DFT results

compound	space group	case	method	remark	result
Si(100)-(2×1):Cl surface (one Cl per dimer atom) after substitution of F for Cl at 5.1 sites/nm²	-	recoil ejection of SiF from the surface, SiF group with 3 Si–Si bonds to the solid and its Si at 1.93 Å below the outermost atom, launched as a whole along the outward normal, 1.18 nm² surface cell, T = 0 K	r²SCAN	this method missed its lab check on differences between elements' cohesive energies	energy cost of removing a neutral SiF group with both fragment and surface held rigid 6.31 eV
amorphous HfO2 with 6.7×10¹⁴ OH/cm²	-	(cyclopentadienyl)tris(dimethylamido)hafnium adsorbed on a full inhibitor layer of acetylacetone (enol) (bound by Hacac + OH* → C5H7O2* + H2O; 3.3 per nm²), A = 1.19 nm² per cell	transition-state theory on r²SCAN+rVV10	not checked against measurements; one patch of a glass that a learned potential made; with estimated vibrations	log10 of the molecular desorption rate constant in s⁻¹ at 150 °C 11.7
As–Bi pair (neutral atoms, isolated)	-	lowest-energy state found, with respect to the isolated atoms	scalar-relativistic MP2	not checked against measurements	two-body interaction energy at 0.8 Å separation 621.8 eV; two-body interaction energy at 0.9 Å separation 381.5 eV; two-body interaction energy at 1 Å separation 237.0 eV
α-cristobalite SiO2(101) slab terminated by 4.9 single Si–OH groups per nm² of surface	-	etch step (*NH)2(*O)SiF + H2O(g) → (*NH)2SiF(OH) + *OH (H2O breaking the Si-O back bond; NH in place of two of the site's O neighbours), simulation cell of 1.63 nm²	transition-state theory on HSE06-D3(BJ)//r²SCAN+rVV10 with a ωB97M-V cluster correction	r2SCAN+rVV10 missed its lab check on barriers	log10 reaction rate (s⁻¹ per free site, from gas, 1 Torr, 25 °C) -21.4; log10 reaction rate (s⁻¹ per free site, from gas, 1 Torr, 250 °C) -11.5; log10 reaction rate (s⁻¹ per free site, from gas, 1 Torr, 600 °C) -6.1; log₁₀ of the surface reaction rate constant k (s⁻¹) from the adsorbed state at 25 °C -21.0; log₁₀ of the surface reaction rate constant k (s⁻¹) from the adsorbed state at 250 °C -6.9; log₁₀ of the surface reaction rate constant k (s⁻¹) from the adsorbed state at 600 °C 0.6
RuCl2(OH) → RuCl(OH) + Cl (gas phase)	-	-	ωB97M-V//ωB97X-D3(BJ)	not checked against measurements; a ground state's spin is unsure	BDE(0 K) 2.58 eV
bare α-Fe2O3(01-12)	-	reaction Fe* + AlCl3(g) → [1 Al in Fe's place]* + FeCl3(g) at a top Fe atom (originally bonded to 5 O), 1.35 nm² cell	r²SCAN+rVV10	not checked against measurements	ΔE of the conversion reaction -0.48 eV
SiO2 on Si0.75Ge0.25(001) pseudomorphic to Si	-	O atom (bonded to 2 Si at 1.63 to 1.64 Å with an angle of 146°; 2.6 Å from the defect's centre; 4.5 Å into the amorphous SiO2 from the interface) at an O vacancy (charge 0; 3.0 Å into the amorphous SiO2 from the interface) in a stack	HSE06 ΔSCF	atoms' shifts narrowly missed their lab check; one small model of the interface; the alloy is an ordered stand-in	O 1s core-level shift relative to the same atom in the defect-free structure -0.29 eV
amorphous InGaO_x (In/Ga = 1/5)	-	Ga atom (bonded to 5 O; to 4 O without the defect; 2.67 Å from the defect) at an O vacancy (charge 0; the missing O was bonded to 3 Ga; nearest metals Ga at 1.4 Å, Ga at 1.5 Å, Ga at 2.3 Å, Ga at 2.7 Å and Ga at 3.4 Å)	LAK on r²SCAN geometries	such values missed their lab check; a learned potential made the glass; includes a lasting rearrangement of the glass	⁷¹Ga quadrupole coupling C_Q (eQV_zz/h) 20.5 MHz
OsSi (osmium monosilicide)	Pm-3m	V_Os-V_Si divacancy	r²SCAN	this method missed its lab check on diffusion in compounds; uses lower magnetic states in which it wasn't relaxed	effective formation energy at 300 °C and exact stoichiometry 2.01 eV
amorphous GaZnO_x (Ga/Zn = 1/2)	-	84 O atoms, defect-free, melt-quenched sample 1	HSE06 on r²SCAN geometries	such values missed their lab check; a learned potential made the glass	average absolute nuclear quadrupole coupling constant C_Q of ¹⁷O across all sites 3.74 MHz; mean absolute ¹⁷O quadrupolar coupling constant C_Q over the 40 sites coordinated by 3 metal atoms 4.77 MHz; mean absolute ¹⁷O quadrupolar coupling constant C_Q over the 44 sites coordinated by 4 metal atoms 2.80 MHz
GeF(OH)3 → Ge(OH)3 + F (gas phase)	-	-	ωB97M-V//ωB97X-D3(BJ)	not checked against measurements	BDE(0 K) 5.43 eV
Xe–Os pair (neutral atoms, isolated)	-	CM-frame energies, classical scattering off the repulsive wall of the lowest electronic state found	scalar-relativistic MP2	not checked against measurements; less sure, as one determinant describes the pair poorly	transport cross-section σ_tr at E = 100 eV 5.84 Å²; transport cross-section σ_tr at E = 300 eV 3.84 Å²; transport cross-section σ_tr at E = 1000 eV 2.21 Å²; transport cross-section σ_tr at E = 3000 eV 1.24 Å²
Cl⁻ production by DEA to gas-phase PbCl3 with PbCl2 as the neutral fragment	-	-	CCSD(T)//ωB97X-D3(BJ)	not checked against measurements	E_th (thermochemical, 0 K) -2.55 eV
t-phase (P42/nmc) ZrO2 containing 12.5 at.% Y on a cation basis and compensating V_O on 3.12% of the O sites, with Y successively filling adjacent cation planes parallel to (001) of the polar phase	-	no external stress, supercell composition Zr28Y4O62	HSE06 on r²SCAN+rVV10 geometries	not checked against measurements; the polar phase is strongly distorted	highest occupied energy level vs. that of the polar Pca2_1 polymorph, aligned on the anions -0.18 eV; CBM position referenced to the CBM of the polar Pca21 phase, using anion alignment 0.22 eV
β-Si3N4	P63/m	Gd on Si's site	r²SCAN with HSE06 band edges	a further charge may be stable; this method missed its lab check	highest thermodynamically stable charge state 0.00 e; lowest stable charge state -1 e
clean (100) surface of MgO	-	Mo atom (bonded to 2 O and 2 Cl, and to O of the surface) of intact adsorbed MoO2Cl2, areal coverage of 0.71 per square nanometer	r²SCAN+rVV10	a bond of the surface opens	d_min(Mo–O) 1.71 angstrom; Mo-O bond length (max) 1.72 angstrom; d_min(Mo–Cl) 2.31 angstrom; Mo-Cl bond length (max) 2.45 angstrom; Mo–O(surf) bond length 1.97 angstrom; vertical offset Δz from the highest non-H atom of the pre-adsorption surface 2.4 angstrom
hydrogen interstitial defect in amorphous In-Ga-Zn oxide of metal composition In:Ga:Zn = 1:3:6	-	structure 7, 154 atoms per cell	DD-PBE0 + transition-state theory with r²SCAN prefactors	a learned potential made the glass; the activation energy is too high, to judge by measurements	common logarithm of the defect's effective diffusion coefficient in cm² s⁻¹, 100 °C, E_F = E_C, trapping at charge -1 included -22.0; common logarithm of the defect's effective diffusion coefficient in cm² s⁻¹, 200 °C, E_F = E_C, trapping at charge -1 included -17.6; common logarithm of the defect's effective diffusion coefficient in cm² s⁻¹, 300 °C, E_F = E_C, trapping at charge -1 included -14.7; common logarithm of the defect's effective diffusion coefficient in cm² s⁻¹, 400 °C, E_F = E_C, trapping at charge -1 included -12.6
low-density non-crystalline InGaZnO4 (mass density 4.75 g/cm³)	-	Ga atom (bonded to 4 O; 3.94 Å from the defect) at an O vacancy holding two H (charge 0; as two H on metals; the missing O was bonded to 1 Ga and 2 Zn; nearest metals Ga at 1.8 Å, Zn at 2.0 Å, Zn at 2.8 Å, In at 2.9 Å and Ga at 3.7 Å)	HSE06 on r²SCAN geometries	such values missed their lab check; a learned potential made the glass	⁷¹Ga quadrupole coupling C_Q (eQV_zz/h) 30.6 MHz
gas-phase reaction [BH2I]2 → 2 BH2I	-	-	r²SCAN-D4//PBE0-D3(BJ)	not checked against measurements	ΔH_diss at 298 K 118.1 kJ/mol
ErLaO3	Pnma	-	r²SCAN+rVV10 with PBEsol's Born charges and ε∞	-	static dielectric constant ε_0 (at 0 K) 33.7
gas-phase reaction ZrF4(C2H4) → ZrF4 + C2H4	-	-	a collision-limit estimate on PBE0-D3(BJ)	not checked against measurements; at the collision or kT/h limit	log10(k∞,max/s⁻¹) at 200 °C 13.0
gaseous TiCp2Cl2	-	name: dichlorobis(cyclopentadienyl)titanium	ωB97X-D3(BJ)	-	Cp–Ti–Cp bond angle 132 degrees
α-gallium mononitride	-	Fe_Ga center	HSE	this method missed its lab check on levels	E_ZPL (hole capture, initial charge -1) 2.72 eV; Franck–Condon shift for hole capture at charge -1 0.52 eV; average phonon energy for hole capture in charge state -1 77 meV; lower bound on the Huang–Rhys factor S for hole capture in charge state -1 6.8; classical activation barrier to radiationless hole capture at a centre of charge -1 2.32 eV; vertical emission energy for radiative hole capture by the -1 state 2.20 eV
the aqueous cleavage of the Ge-H bond of Ge(GeH3)(OH)2-H (a cluster model of germanium) by OH⁻	-	3 further explicit waters, etchant at 1 mol/L, associative path	ωB97M-V/SMD//B3LYP-D4	this method missed its lab check	reactant-complex free energy at 25 °C, referenced to the free reactants 16.5 kJ/mol; Gibbs free energy of the first transition state (Ge-O bond formation) relative to the separated reactants at 25 °C 36.9 kJ/mol; Gibbs energy change from the separated reactants to the first intermediate (adduct) at 25 °C 20.3 kJ/mol; G(TS2) − G(separated reactants) for the Ge–H bond-breaking step at 25 °C 95.0 kJ/mol; ΔG of the second intermediate vs. separated reactants (bond broken, new group bound to the center, 25 °C) 82.1 kJ/mol; ΔG(separated reactants → TS3) at 25 °C with 2 H transfers in TS3 93.1 kJ/mol